CHCCC* → CHC* + C2* on Al-terminated Al$_{3}$Ta(110) was studied in RPBE//rev-vdW-DF2, where its activation energy (E$_{a}$) relative to the adsorbed reactant state equals 1.86 eV. Within RPBE//rev-vdW-DF2, the reaction Ru(hfac)2* → Ru(CF3C(O)CC(CF3)O)(hfac)* + H* on Ru(0001) (hfac: hexafluoroacetylacetonate) is found to have an activation energy (E$_{a}$) relative to the adsorbed reactant state of 1.09 eV. Within rev-vdW-DF2, CHCHCHC(a) → CCHCHC(a) + H(a) on the Si-terminated (10-12) face of NbSi$_{2}$ (remark: this method missed its lab check) is found to have an activation energy (E$_{a}$) relative to the adsorbed reactant state of 0.81 eV. Within RPBE//rev-vdW-DF2, Co(CH$_{2}$CHCH$_{2}$)* decomposition to Co(CH$_{2}$CHCH)* + H* over Co/Si-terminated CoSi(100) with 15.4 atoms/nm² of predeposited silicon (cell cross-section 1.17 nm^2) (remark: the surface itself rearranges; the layer rearranges into a higher form than its reference, and a lower one may exist; the barrier may be too low, as DFT didn't follow the whole path) is found to have an activation energy (E$_{a}$) relative to the adsorbed reactant state of 1.27 eV and an activation barrier for the back reaction starting from separately adsorbed products of 1.14 eV. the surface reaction Ti(NH$_{2}$)Br$_{3}$(ads) → Ti(HBr)(NH)Br$_{2}$(ads) on TiN(100) with N/Ti termination was studied in RPBE//rev-vdW-DF2, where its activation energy (E$_{a}$) relative to the adsorbed reactant state equals 2.47 eV. Within optB88-vdW//rev-vdW-DF2, CH$_{3}$* + NH$_{2}$* formation from CH$_{3}$NH$_{2}$* on the (210) plane of HfSi with a terminating Si layer (unit cell edges b < c < a) (remark: the same calculation in rev-vdW-DF2 missed its lab check) is found to have an activation energy (E$_{a}$) relative to the adsorbed reactant state of 2.13 eV and an E$_{TS}$ − E(gas-phase reactant) of 0.60 eV. the bond scission of adsorbed AlI$_{2}$ that gives AlI* and I* on copper (111) was studied in optB88-vdW//rev-vdW-DF2 (remark: the same calculation in rev-vdW-DF2 missed its lab check; the saddle has no imaginary mode on a rigid slab; the top lies below the separated reactants or products), where its activation energy (E$_{a}$) relative to the adsorbed reactant state equals -0.01 eV. the elementary step CNH* → CN* + H* on Si-terminated MoSi$_{2}$(10-11) (hexagonal phase) was studied in optB88-vdW//rev-vdW-DF2 (remark: the same calculation in rev-vdW-DF2 missed its lab check), where its activation energy (E$_{a}$) relative to the adsorbed reactant state equals 1.23 eV. Within rev-vdW-DF2, the bond scission of adsorbed CH$_{2}$NCH$_{2}$ that gives CH$_{2}$NCH* and H* on iridium (111) (remark: this method missed its lab check) is found to have an activation energy (E$_{a}$) relative to the adsorbed reactant state of 0.48 eV. CH$_{3}$CHCH$_{2}$(a) → CH$_{3}$CCH$_{2}$(a) + H(a) on the Al-terminated (100) face of RuAl was studied in RPBE//rev-vdW-DF2, where its activation energy (E$_{a}$) relative to the adsorbed reactant state equals 1.18 eV and its E$_{TS}$ − E(gas-phase reactant) equals 0.94 eV. H loss from adsorbed NH$_{3}$ to give NH$_{2}$* and H* on Rh(111) after preadsorption of 1.3 C5H5 per nm² (cell cross-section 1.57 nm^2) was studied in optB88-vdW//rev-vdW-DF2 (remark: the same calculation in rev-vdW-DF2 missed its lab check on clean surfaces' barriers), where its activation energy (E$_{a}$) relative to the adsorbed reactant state equals 1.35 eV, its activation barrier for the back reaction starting from separately adsorbed products equals 1.24 eV and its E$_{TS}$ − E(gas-phase reactant) equals 0.38 eV. Within RPBE//rev-vdW-DF2, the reaction SiC* → C* + Si* on Si-terminated Mo3Si(110) is found to have an activation energy (E$_{a}$) relative to the adsorbed reactant state of 0.85 eV. the reaction SiH2N(CH3)2* → N(CH3)2* + SiH2* on Ni/Si-terminated NiSi(111) was studied in RPBE//rev-vdW-DF2, where its activation energy (E$_{a}$) relative to the adsorbed reactant state equals 0.63 eV. the bond scission of adsorbed MoO$_{2}$(C$_{2}$H$_{5}$)Br that gives MoO$_{2}$(C$_{2}$H$_{4}$)Br* and H* on molybdenum (110) was studied in rev-vdW-DF2 (remark: this method missed its lab check), where its activation energy (E$_{a}$) relative to the adsorbed reactant state equals 0.60 eV. Within r²SCAN+rVV10//rev-vdW-DF2, the reaction ScCpCl* → ScCl* + (Cp)* on Sc/Si-terminated ScSi(010) (axes c < a < b) (remark: the same calculation in rev-vdW-DF2 missed its lab check; the program warned about an electronic state; a much lower path may exist) is found to have an activation energy (E$_{a}$) relative to the adsorbed reactant state of 1.61 eV. Within optB88-vdW//rev-vdW-DF2, the bond scission of adsorbed SiCl$_{4}$ that gives SiCl$_{3}$* and Cl* on tungsten (110) (remark: the same calculation in rev-vdW-DF2 missed its lab check; the saddle is mainly another motion than the bond's breaking) is found to have an activation energy (E$_{a}$) relative to the adsorbed reactant state of 0.11 eV and an E$_{TS}$ − E(gas-phase reactant) of -0.51 eV. Within r²SCAN+rVV10//rev-vdW-DF2, the reaction Al(N(CH3)2)3F* → Al(N(CH3)2)2F* + N(CH3)2* on Al-terminated γ-TiAl(110) (remark: the same calculation in rev-vdW-DF2 missed its lab check; the slab's lower magnetic state isn't used) is found to have an activation energy (E$_{a}$) relative to the adsorbed reactant state of 0.58 eV. Within rev-vdW-DF2, the reaction RuCl2(CO)3* → RuCl2(CO)2* + CO* on Ru/Si-terminated CsCl-type RuSi(110) (remark: this method missed its lab check) is found to have an activation energy (E$_{a}$) relative to the adsorbed reactant state of 0.51 eV and an E$_{TS}$ − E(gas-phase reactant) of -2.65 eV. the reaction CH3CCH* → CH3CC* + H* on Al/Ni-terminated NiAl(110) precovered with 12.8 Al per nm² (0.94 nm² cell) was studied in RPBE//rev-vdW-DF2, where its activation energy (E$_{a}$) relative to the adsorbed reactant state equals 1.94 eV, its activation barrier for the back reaction starting from separately adsorbed products equals 0.97 eV, its E$_{TS}$ − E(gas-phase reactant) equals 0.84 eV and its ΔE$_{TS}$ relative to the clean surface (gas-phase reference for both) equals 0.62 eV. Within RPBE//rev-vdW-DF2, CH$_{3}$NH(ads) → CH$_{3}$N(ads) + H(ads) on Si-terminated PtSi(011) (axes b < a < c) is found to have an activation energy (E$_{a}$) relative to the adsorbed reactant state of 1.86 eV. Within r²SCAN+rVV10//rev-vdW-DF2, the reaction star-C4* → CCC* + C* on Al/Sc-terminated Al3Sc(111) (star-C4: three bare carbon atoms around a fourth) (remark: the same calculation in rev-vdW-DF2 missed its lab check) is found to have an activation energy (E$_{a}$) relative to the adsorbed reactant state of 2.02 eV. the reaction CH3CH2CH2CH3* → CH3CH2CH2CH2* + H* on Al-terminated Al3Ti(110) was studied in r²SCAN+rVV10//rev-vdW-DF2 (remark: the same calculation in rev-vdW-DF2 missed its lab check), where its activation energy (E$_{a}$) relative to the adsorbed reactant state equals 1.68 eV and its E$_{TS}$ − E(gas-phase reactant) equals 1.35 eV. Within optB88-vdW//rev-vdW-DF2, the reaction CH3CCH2* → CH2CCH2* + H* on Ni-terminated δ-Ni2Si(100) (axes b < a < c) (remark: the same calculation in rev-vdW-DF2 missed its lab check) is found to have an activation energy (E$_{a}$) relative to the adsorbed reactant state of 0.94 eV. Within RPBE//rev-vdW-DF2, the reaction Ni(iPr-dad)* → Ni* + iPr-dad* on Si-terminated NiSi2(111) (iPr-dad: 1,4-diisopropyl-1,4-diazabutadiene) (remark: the saddle has no imaginary mode on a rigid slab; the barrier may be too low, as DFT didn't follow the whole path) is found to have an activation energy (E$_{a}$) relative to the adsorbed reactant state of 0.46 eV.